* the reaction CH3OH* → CH3O* + H* on Rh(111) precovered with 3.0 PF3 per nm², 1.01 nm² cell: RPBE//rev-vdW-DF2 intrinsic activation energy of the surface step, from the adsorbed reactant 0.97 eV, reverse activation barrier from the separately adsorbed products 0.86 eV, transition-state energy relative to that on the clean surface, both referenced to the gas phase 0.04 eV
* reaction Si3H8* → SiH3SiH2SiH2* + H* on Si-terminated PtSi(011) (axes b < a < c) precovered with 4.4 PF3 per nm², surface cell area 1.58 nm²: r²SCAN+rVV10//rev-vdW-DF2 (remark: the same calculation in rev-vdW-DF2 missed its lab check on clean surfaces' barriers; the layer has a lower arrangement that the search missed; the search may have missed a lower arrangement of the layer; the saddle is mainly another motion than the bond's breaking) intrinsic activation energy of the surface step, from the adsorbed reactant 0.37 eV, apparent activation barrier, referenced to the gas-phase reactant -0.10 eV
* reaction Ni(CH2CHCH2)(Cp)* → Ni(CH2CHCH2)* + (Cp)* on Ni/Si-terminated NiSi(010) (axes b < a < c): r²SCAN+rVV10//rev-vdW-DF2 (remark: the same calculation in rev-vdW-DF2 missed its lab check) intrinsic activation energy of the surface step, from the adsorbed reactant 0.25 eV, apparent activation barrier, referenced to the gas-phase reactant -2.84 eV
* reaction Al(dmap)I* → AlI* + dmap* on Al/Cu-terminated η2-CuAl(001) (axes b < c < a), dmap: 1-dimethylamino-2-propoxide: r²SCAN+rVV10//rev-vdW-DF2 (remark: the same calculation in rev-vdW-DF2 missed its lab check; DFT didn't follow the whole path) intrinsic activation energy of the surface step, from the adsorbed reactant 1.34 eV
* dissociation of adsorbed Si2Cl6 into 2 adsorbed SiCl3 on the Si-terminated NbSi2(10-12) surface precovered with 3.9 Si per nm², surface cell area 1.53 nm²: optB88-vdW//rev-vdW-DF2 (remark: the same calculation in rev-vdW-DF2 missed its lab check on clean surfaces' barriers; the search may have missed a lower arrangement of the layer; DFT didn't follow the whole path) intrinsic activation energy of the surface step, from the adsorbed reactant 0.41 eV, apparent activation barrier, referenced to the gas-phase reactant -0.34 eV
* CH3NCH2* → CH3NCH* + H* over the clean Al-terminated D023-ZrAl3(110) surface: r²SCAN+rVV10//rev-vdW-DF2 (remark: the same calculation in rev-vdW-DF2 missed its lab check) intrinsic activation energy of the surface step, from the adsorbed reactant 0.71 eV, apparent activation barrier, referenced to the gas-phase reactant -0.97 eV
* *MoO2Br2 → *MoOBr2 + *O on Mo(110) predosed with silicon to 10.7 atoms nm⁻², surface cell area 1.12 nm²: rev-vdW-DF2 (remark: this method missed its lab check on clean surfaces' barriers; an adsorbed state may be short-lived) intrinsic activation energy of the surface step, from the adsorbed reactant 0.67 eV
* reaction Al(EtCp)Cl2* → AlCl2* + (EtCp)* on Al-terminated Ni2Al3(10-11): RPBE//rev-vdW-DF2 intrinsic activation energy of the surface step, from the adsorbed reactant 0.71 eV, apparent activation barrier, referenced to the gas-phase reactant -0.55 eV
* CH3CCHC(CH3)O* → CH3C(O)CHCCH2* + H* on Al/Ru-terminated RuAl(110): rev-vdW-DF2 (remark: this method missed its lab check) intrinsic activation energy of the surface step, from the adsorbed reactant 0.28 eV
* CoSi2(110), Co/Si-terminated: cyclo[C(CH2CH3)(SiI)CHCHCHCH]* → cyclo[C(CH2CH3)(Si)CHCHCHCH]* + I*: rev-vdW-DF2 (remark: this method missed its lab check) intrinsic activation energy of the surface step, from the adsorbed reactant 0.45 eV
* the reaction SiHCH3* → SiCH3* + H* on Sc/Si-terminated ScSi(010) (axes c < a < b): rev-vdW-DF2 (remark: this method missed its lab check) intrinsic activation energy of the surface step, from the adsorbed reactant 0.44 eV
* Ir(acac)3* ⟶ Ir(CH3C(O)CC(CH3)O)(acac)2* + H* over Ir(111) at a precoverage of 23.0 B nm⁻², 1.61 nm² cell, acac: acetylacetonate: optB88-vdW//rev-vdW-DF2 (remark: the same calculation in rev-vdW-DF2 missed its lab check on clean surfaces' barriers; the layer has a lower arrangement that the search missed; the barrier may be too high, as the path starts above the reactants' lowest state; the search may have missed a lower arrangement of the layer) intrinsic activation energy of the surface step, from the adsorbed reactant 1.62 eV, apparent activation barrier, referenced to the gas-phase reactant -0.52 eV, transition-state energy relative to that on the clean surface, both referenced to the gas phase 1.13 eV
* Si3H8* scission to SiH3SiHSiH3* + H* over Ni-terminated δ-phase Ni2Si (100) (lattice axes b < a < c) carrying 2.9 preadsorbed CH2CHCH2 per nm², surface cell area 1.05 nm²: RPBE//rev-vdW-DF2 (remark: the layer rearranges into a higher form than its reference, and a lower one may exist; an adsorbate has partly split; it may split as it lands) intrinsic activation energy of the surface step, from the adsorbed reactant 0.27 eV
* reaction Al(dmap)(CH3)2* → Al(dmap)(CH3)* + CH3* on Al/Cu-terminated θ-CuAl2(101), dmap: 1-dimethylamino-2-propoxide: r²SCAN+rVV10//rev-vdW-DF2 (remark: the same calculation in rev-vdW-DF2 missed its lab check; the surface itself rearranges) intrinsic activation energy of the surface step, from the adsorbed reactant 0.58 eV, apparent activation barrier, referenced to the gas-phase reactant -1.10 eV
* CH3OH(ads) → CH3O(ads) + H(ads) on Al-terminated NiAl(100): r²SCAN+rVV10//rev-vdW-DF2 (remark: the same calculation in rev-vdW-DF2 missed its lab check) intrinsic activation energy of the surface step, from the adsorbed reactant 0.33 eV, apparent activation barrier, referenced to the gas-phase reactant -0.83 eV
* surface IrCl(CO) splitting into IrCl and CO, all adsorbed, on Al/Ir-terminated IrAl(110) precovered with 4.9 I per nm², surface cell area 1.02 nm²: r²SCAN+rVV10//rev-vdW-DF2 (remark: the same calculation in rev-vdW-DF2 missed its lab check on clean surfaces' barriers) intrinsic activation energy of the surface step, from the adsorbed reactant 1.85 eV, reverse activation barrier from the separately adsorbed products 2.21 eV, transition-state energy relative to that on the clean surface, both referenced to the gas phase 1.41 eV